DFT results

Ga2NAs (P-4m2), on the lattice of Ga2NP by r2SCAN => calculated band gap 0.35 eV
HfTiRu₂ (Fm3̄m), (001) in-plane biaxial strain of +1.2% by r2SCAN => density 11.15 g/cm³, mean distance to the nearest neighbour 2.747 Å, shortest distance from Hf to its first shell of neighbours 2.747 Å, longest distance from Hf to its first shell of neighbours 2.747 Å, strain normal to the (001) plane -0.605 %
Ge₃Si (P3m1), (0001) in-plane biaxial strain of +2% by r2SCAN => strain normal to the (0001) plane -0.471 %
Co₄GaAlSn₂ (Pmmm) by PBEsol+DMFT => largest lasting moment of a d shell in the paramagnet 0.371 μB, largest instantaneous moment of a d shell 1.377 μB, mass enhancement of the quasiparticles 1.718
Nb4Ir4Ga2BiSb (I-4) by r2SCAN => calculated smallest direct gap 0.615 eV
Rb₄CdP₂ (R3̄m) by PBEsol (remark: doubtful) => static dielectric constant 8.6
Be₄SeO₃ (P4̄3m) by PBEsol (remark: doubtful) => static dielectric constant 11.5
RhNiSi2 (P4mm) by PBEsol (remark: without LO-TO splitting) => highest zone-center phonon frequency 393 cm⁻¹
In₂Al₃As₂Sb₃ (R3m), -4.5% (0001) biaxial strain, out-of-plane dimension fixed by r2SCAN => energy relative to the unstrained cell 56.82 meV/atom, mean in-plane stress, positive in tension -7.665 GPa
Ta2Al (I4/mmm) by r2SCAN => density of states within about 0.2 eV of the Fermi level 0.877 states/eV per atom, mean Fermi velocity 3.302 10⁵ m/s
MgSn₂S₂Se (Immm) by PBEsol => formation energy -0.72 eV per atom
ZnIn₂S₂Se₂ (P1), pressure: 2 GPa by optB88-vdW+U => calculated smallest direct gap 1.270 eV